DFT results

tetragonal HfZrGe2O8 (No. 82) by SevenNet-0 (machine-learned potential) → formation enthalpy -2.6 eV atom⁻¹
monoclinic Ni3Al4 (No. 12), (001)-oriented surface, 9.1 Å thick film by vdW-DF-cx (remark: doubtful) → electronic DOS in a window of about ±0.2 eV centered on the Fermi energy 0.527 states/eV per atom
rhombohedral VSiC2 (No. 160), (11-20)-oriented surface, 7.7 Å thick film by DFT (PBE) → calculated band gap 0.0 eV
tetragonal Al5P3Sb2 (No. 119) by DFT (PBEsol) (remark: doubtful) → electron effective mass m* 0.26 m_0
monoclinic AlInGa4P4As2 (No. 8) by DFT-LDA (remark: doubtful: it includes the strain energy of another functional's geometry) → formation enthalpy -0.4 eV atom⁻¹
orthorhombic Na4Fe3ZnAs4 (No. 25), Pb_As (next to 3 Fe and 1 Zn), 25% Pb substitution by DFT (PBEsol) → electronic DOS in a window of about ±0.4 eV centered on the Fermi energy 0.622 states/eV per atom, DOS spin polarization near EF -31.30 %, cell spin magnetic moment 8.262 Bohr magnetons, largest atomic spin magnetic moment 2.726 Bohr magnetons
monoclinic TaW2ZrSe5S3 (No. 6) by MACE-MPA-0 (machine-learned potential) (remark: doubtful: it includes the strain energy of another functional's geometry) → mixing enthalpy with respect to Pmm2 TaW2ZrS8 and Pmm2 TaW2ZrSe8 0.999 meV per atom
triclinic SeS5 (No. 1) by PBE+D3(BJ) → theoretical density 2.769 g/cc, mean nearest-neighbour distance 2.102 Å, unit cell dimension a 4.308 Å, lattice constant b 6.175 Å, c-axis length 6.188 Å, average distance between Se and its 2 nearest neighbours 2.253 Å